Cs5Nb2S4Cl9 (space group Immm, No. 71), for T = 300 K by r2SCAN+rVV10 -> κ_ph 0.66 W m⁻¹ K⁻¹, isotope-pure lattice thermal conductivity (LTC) 0.66 W m⁻¹ K⁻¹, lattice contribution to the thermal conductivity with 100 nm grains 0.54 W m⁻¹ K⁻¹, thermal diffusivity α (lattice only) 0.51 mm²/s, C_V 1.28 MJ/(m³ K), heat-capacity-weighted phonon–phonon linewidth in per cent of frequency 3.9